Simulation summary

Q: What does r²SCAN give for Sc2GaAl3 in R-3m?
A: The density is 3.763 g cm⁻³, the mean nearest-neighbour distance is 2.806 Å, the a is 5.323 Å, the c-axis length is 12.98 Å and the avg. NN distance at the Sc site (16 neighbors) is 3.151 Å.

Task: estimate the HSE result for Cd<sub>3</sub>PbSe<sub>4</sub> in R3m.
Answer: density 5.686 g cm⁻³, mean nearest-neighbour distance 2.695 Å, a 4.375 Å, c-axis length 45.47 Å and avg. NN distance at the Pb site (4 neighbors) 2.954 Å

Q: What does r²SCAN give for Ni<sub>2</sub>Pd<sub>7</sub> in Fmmm?
A: The density is 11.27 g cm⁻³, the mean nearest-neighbour distance is 2.632 Å, the a is 3.862 Å, the c-axis length is 11.64 Å and the mean nearest-neighbour (NN) distance of nickel for a coordination number of 12 is 2.674 Å.

Q: What does r2SCAN+D3(BJ) give for ZnP<sub>2</sub>Te in R3m?
A: The density is 4.913 g cm⁻³, the mean nearest-neighbour distance is 2.406 Å, the a is 3.819 Å, the c-axis length is 20.47 Å and the mean radius of the first coordination shell around the phosphorus site is 2.400 Å.

Task: estimate the r²SCAN result for MnFe<sub>7</sub> in Fm-3m.
Answer: density 7.425 g cm⁻³, mean nearest-neighbour distance 2.603 Å, a 7.361 Å and avg. NN distance at the Fe site (12 neighbors) 2.603 Å

Q: What does r²SCAN give for CaPb2F6 in Immm?
A: The density is 6.564 g cm⁻³, the mean nearest-neighbour distance is 2.415 Å, the a is 4.081 Å, the b-axis lattice constant is 5.777 Å, the c-axis length is 12.20 Å and the avg. NN distance at the Ca site (8 neighbors) is 2.402 Å.

Task: estimate the r²SCAN result for AgCd<sub>2</sub>Ga in R3m.
Answer: density 8.609 g cm⁻³, mean nearest-neighbour distance 2.920 Å, a 3.108 Å, c-axis length 27.83 Å and avg. NN distance at the Cd site (12 neighbors) 3.020 Å

Q: What does r²SCAN give for Sc3VN4 in Cmmm?
A: The density is 4.705 g cm⁻³, the mean nearest-neighbour distance is 2.181 Å, the a is 6.221 Å, the b-axis lattice constant is 8.847 Å, the c-axis length is 3.102 Å and the avg. NN distance at the V site (6 neighbors) is 2.163 Å.

Q: What does r²SCAN give for Cu3Ir in I4/mmm?
A: The density is 12.94 g cm⁻³, the mean nearest-neighbour distance is 2.582 Å, the a is 3.685 Å, the c-axis length is 7.235 Å and the avg. NN distance at the Ir site (12 neighbors) is 2.590 Å.

Q: What does r²SCAN give for BaCaMg<sub>2</sub>Au<sub>4</sub>Sn<sub>2</sub> in C222?
A: The density is 8.552 g cm⁻³, the mean nearest-neighbour distance is 2.900 Å, the a is 6.313 Å, the b-axis lattice constant is 12.10 Å, the c-axis length is 6.359 Å and the mean nearest-neighbour (NN) distance of barium for a coordination number of 16 is 3.617 Å.

Task: estimate the r²SCAN result for chalcopyrite CuGaS2 in I-42d.
Answer: density 4.407 g cm⁻³, mean nearest-neighbour distance 2.294 Å, a 5.320 Å, c-axis length 10.51 Å and mean nearest-neighbour (NN) distance of copper for a coordination number of 4 2.294 Å
In the lab, CuGaS2 (I-42d) shows a density of 4.37 g/cm³ (gallite, chalcopyrite type, from X-ray cell) and a = 5.36, c = 10.49 Å (tetragonal).

Task: estimate the r²SCAN result for Sc5TiW2Zn4 in I4mm.
Answer: density 6.901 g cm⁻³, mean nearest-neighbour distance 2.818 Å, a 4.634 Å, c-axis length 20.21 Å, mean nearest-neighbour (NN) distance of titanium for a coordination number of 8 2.799 Å and mean nearest-neighbour (NN) distance of scandium for a coordination number of 8 2.879 Å

Task: estimate the r²SCAN result for B2 PdAl in Pm-3m (+2.4% isotropic strain within the (001) plane) (remark: doubtful: the k-mesh, or the interpolation on it, may be too coarse).
Answer: density 7.670 g cm⁻³, mean nearest-neighbour distance 2.659 Å, smallest first-neighbour distance of palladium 2.659 Å, distance from palladium to the furthest atom in its first coordination sphere 2.659 Å and out-of-plane strain normal to (001) -3.083 %
Experiment gives unstrained PdAl (cubic, Pm-3m) a density of 7.812 g/cm³ (phase stable above 1128 K, X-ray).

Q: What does r²SCAN give for CrWCu<sub>2</sub>Al<sub>2</sub> in P4mm?
A: The density is 8.738 g cm⁻³, the mean nearest-neighbour distance is 2.521 Å, the mean nearest-neighbour (NN) distance of chromium for a coordination number of 14 is 2.756 Å and the mean nearest-neighbour (NN) distance of tungsten for a coordination number of 14 is 2.782 Å.

Q: What does r²SCAN give for In<sub>2</sub>Al<sub>3</sub>GaP<sub>4</sub>Sb<sub>2</sub> in Cm?
A: The density is 4.154 g cm⁻³, the mean nearest-neighbour distance is 2.465 Å, the a is 18.04 Å, the b-axis lattice constant is 4.122 Å, the c-axis length is 8.282 Å and the conventional unit-cell parameter β is 103.9 deg.

Q: What does r²SCAN give for Cu<sub>2</sub>HgSiSSe<sub>3</sub> in Cm?
A: The density is 5.990 g cm⁻³, the mean nearest-neighbour distance is 2.301 Å, the a is 8.023 Å, the b-axis lattice constant is 8.051 Å, the c-axis length is 6.668 Å and the conventional unit-cell parameter β is 126.5 deg.

Q: What does r²SCAN give for LuIr4Au in F-43m?
A: The density is 18.78 g cm⁻³, the mean nearest-neighbour distance is 2.760 Å, the a is 7.389 Å and the avg. NN distance at the Ir site (6 neighbors) is 2.612 Å.

Q: What does r²SCAN give for V<sub>4</sub>WFe in Cmmm?
A: The density is 9.411 g cm⁻³, the mean nearest-neighbour distance is 2.559 Å, the a is 4.175 Å, the b-axis lattice constant is 8.967 Å, the c-axis length is 4.180 Å and the avg. NN distance at the Fe site (8 neighbors) is 2.560 Å.

Task: estimate the r2SCAN+D3(BJ) result for ZrVS<sub>4</sub> in Cm.
Answer: density 3.815 g cm⁻³, mean nearest-neighbour distance 2.424 Å, a 11.96 Å, b-axis lattice constant 3.388 Å, c-axis length 5.896 Å and conventional unit-cell parameter β 99.96 deg

Q: What does r²SCAN give for Ti4Ru3Al in Pmmm?
A: The density is 7.351 g cm⁻³, the mean nearest-neighbour distance is 2.640 Å, the a is 3.110 Å, the b-axis lattice constant is 4.359 Å, the c-axis length is 8.695 Å and the avg. NN distance at the Al site (8 neighbors) is 2.707 Å.

Q: What does r²SCAN give for BaSr2AlO in P4/mmm?
A: The density is 4.034 g cm⁻³, the mean nearest-neighbour distance is 2.829 Å, the a is 5.165 Å, the c-axis length is 5.486 Å and the avg. NN distance at the Al site (12 neighbors) is 3.729 Å.

Q: What does HSE give for Ag<sub>3</sub>ScIn<sub>2</sub>Se<sub>6</sub> in C2/m?
A: The density is 5.364 g cm⁻³, the mean nearest-neighbour distance is 2.541 Å, the a is 6.989 Å, the b-axis lattice constant is 12.11 Å, the c-axis length is 8.188 Å and the conventional unit-cell parameter β is 106.7 deg.

Q: What does HSE give for barium hexafluorostannate in Cmme?
A: The density is 5.164 g cm⁻³, the mean nearest-neighbour distance is 2.123 Å, the a is 7.682 Å, the b-axis lattice constant is 11.25 Å, the c-axis length is 5.509 Å and the avg. NN distance at the Sn site (8 neighbors) is 2.111 Å.

Q: What does HSE give for Lu2OSeF2 in R-3m?
A: The density is 8.967 g cm⁻³, the mean nearest-neighbour distance is 2.340 Å, the a is 3.844 Å, the c-axis length is 41.92 Å and the mean radius of the first coordination shell around the lutetium site is 2.308 Å.

Q: What does r²SCAN give for Ta<sub>5</sub>C<sub>2</sub>Ge<sub>2</sub>Sn in R3m?
A: The density is 11.07 g cm⁻³, the mean nearest-neighbour distance is 2.302 Å, the a is 3.176 Å, the c-axis length is 61.47 Å and the mean radius of the first coordination shell around the tantalum site is 2.332 Å.

Q: What does r²SCAN give for Y<sub>4</sub>Te<sub>3</sub>Se<sub>5</sub> in Fmm2?
A: The density is 6.173 g cm⁻³, the mean nearest-neighbour distance is 2.991 Å, the a is 8.450 Å, the b-axis lattice constant is 8.453 Å, the c-axis length is 17.07 Å and the mean nearest-neighbour (NN) distance of tellurium for a coordination number of 5 is 3.040 Å.

Task: estimate the r²SCAN result for Zr<sub>3</sub>FeRh<sub>2</sub> in P4/mmm.
Answer: density 8.562 g cm⁻³, mean nearest-neighbour distance 2.793 Å, a 3.263 Å, c-axis length 9.752 Å and avg. NN distance at the Zr site (14 neighbors) 3.010 Å

Task: estimate the r²SCAN result for Ti5Cu3 in Im-3m.
Answer: density 6.043 g cm⁻³, mean nearest-neighbour distance 2.677 Å, a 6.182 Å and avg. NN distance at the Cu site (8 neighbors) 2.677 Å

Task: estimate the r²SCAN result for InVO<sub>4</sub>-V.
Answer: density 5.791 g cm⁻³, mean nearest-neighbour distance 1.832 Å, a 4.738 Å, b-axis lattice constant 5.632 Å, c-axis length 4.942 Å and conventional unit-cell parameter β 92.14 deg
When InVO4 (phase not stated) is measured, the density is 4.61 g/cm³ (crystalline phase).

Task: estimate the GGA-PBEsol result for LaScOTe<sub>2</sub> in P4/nmm.
Answer: density 6.003 g cm⁻³, mean nearest-neighbour distance 2.613 Å, a 4.122 Å, c-axis length 14.82 Å and avg. NN distance at the Sc site (4 neighbors) 2.872 Å

Task: estimate the r²SCAN result for Zr<sub>2</sub>MoRu in Fm-3m.
Answer: density 8.838 g cm⁻³, mean nearest-neighbour distance 2.850 Å, a 6.582 Å and avg. NN distance at the Ru site (8 neighbors) 2.850 Å

Task: estimate the HSE06+D3 result for In<sub>2</sub>PbBr<sub>6</sub> in R3.
Answer: density 4.353 g cm⁻³, mean nearest-neighbour distance 2.638 Å, a 7.224 Å, c-axis length 23.20 Å and avg. NN distance at the In site (4 neighbors) 2.611 Å